Calculated properties

V_Si near the interface of SiO2 on a strain-relaxed Si0.75Ge0.25(001) substrate, 7.9 angstroms inside the Si0.75Ge0.25 from interface 1, at a site with 1 Ge and 3 Si bonds by r2SCAN (remark: one site in one model; shallow levels aren't counted; the defect moves or rebonds away from this site) => energetically favoured charge state with EF at the top of the Si0.75Ge0.25 valence band 0.00 e, equilibrium charge state with EF at the conduction band edge of Si0.75Ge0.25 -2 e
reaction Ti(N(CH3)2)2Cl2* → Ti(N(CH3)2)Cl2* + N(CH3)2* on Al-terminated γ-TiAl(110) precovered with 6.6 H per nm², slab cell with a surface area of 1.37 nm² by RPBE//rev-vdW-DF2 (remark: counts from the reactant's rearranged layer) => transition-state energy referenced to the vapor-phase reactant 0.05 eV, ΔETS relative to the clean surface (gas-phase reference for both) -0.08 eV
a single Fe adatom on Rh(100) by transition-state theory on RPBE with r2SCAN+rVV10's prefactor (remark: the same calculation in r2SCAN+rVV10 missed its lab check on barriers) => single-path hopping rate in the most favourable direction at 25 °C 0.11 s⁻¹, single-path hopping rate in the most favourable direction at 100 °C 60 s⁻¹, single-path hopping rate in the most favourable direction at 250 °C 75000 s⁻¹, single-path hopping rate in the most favourable direction at 400 °C 3.9e+06 s⁻¹
the transition state of the gas-phase ligand exchange SiF2(CH2CH3)2 + Zn(C2H5)2 → SiF(CH2CH3)3 + Zn(C2H5)F, singlet path by ωB97X-D3(BJ) => abs(ν_imag) 154 cm^-1, length of the extra silicon-zinc bond connecting the two reaction partners 2.67 Å, Si–Zn Mayer BO (additional inter-reactant bond) 0.14, net charge of the first reactant fragment from Hirshfeld population analysis -0.17 e
additional C atom in a-Ta50N32O18, average over structural realizations by r2SCAN on a learned potential's geometries (remark: a learned potential made the glass; too high, as those sites weren't relaxed in DFT) => median ΔE of the other sites relative to the lowest-energy site 4.18 eV
amorphous oxide with a metal composition of In:Ga:Zn = 3:2:1, O atom (bonded to 1 In, 1 Ga and 1 Zn; 3.47 Å from the defect) at interstitial H (charge +1; as a hydroxyl; nearest metals Ga at 2.4 Å, In at 2.6 Å, Ga at 2.7 Å, Ga at 2.7 Å and In at 3.2 Å) by LAK on r2SCAN geometries (remark: such values missed their lab check; a learned potential made the glass) => C_Q (e²qQ/h) of ¹⁷O 4.28 MHz
SiH2(NEt2)2 adsorbed on a free monolayer of h-BN, intact molecule, surface coverage 0.74 nm^-2 by HSE06-D3//r2SCAN+rVV10 (remark: not checked against measurements) => E_slab+ads − E_slab − E_ads,free -0.68 eV
ring-opening step cyclo[CCCHCHCH]* -> CCHCHCHC* on the Ir(100) surface by RPBE//rev-vdW-DF2 (remark: not checked against measurements) => surface reaction energy ΔE, each adsorbate in its own cell -0.27 eV
IrO2 (space group P42/mnm), Pd migration by the vacancy mechanism, on Ir's site, paired with a vacancy of Ir by RPBE on r2SCAN geometries (remark: not checked against measurements; a structure wasn't relaxed in its final electronic state) => vacancy–solute binding energy, positive for attraction 0.07 eV
reaction Ru(acac)* + H* → Ru* + Hacac* on Al/Ru-terminated RuAl(110), Hacac: acetylacetone (enol), acac: acetylacetonate by RPBE//rev-vdW-DF2 (remark: this method puts whole depositions too far uphill) => surface reaction energy ΔE, each adsorbate in its own cell 0.84 eV
ZnTe, palladium-on-zinc substitution (Pd_Zn) by HSE06 (remark: spin-orbit coupling matters here, and is left out; less sure for a partly filled d or f shell; a charge may not be stable) => (+/0) defect level above the top of the valence band 0.05 eV, (+/0) defect level below the bottom of the conduction band 2.27 eV
Si(100)-p(2×2), bare, with buckled dimers, reaction SiH3(NiPr2) → SiH3* + NiPr2* (dissociative adsorption), A_cell = 1.18 nm² by r2SCAN+rVV10 (remark: the path was followed in a higher electronic state) => length of the new Si-Si bond in the product 2.34 Å, d_N–Si (newly formed bond, final state) 1.73 Å